* Co1 Cu10 Ru1 in Cm, no. 8: DFT-LDA (remark: doubtful: it includes the strain energy of another functional's geometry) energy of mixing ΔE_mix (reference states: CoCu5 and RuCu5, both in space group Amm2) 15.88 meV atom⁻¹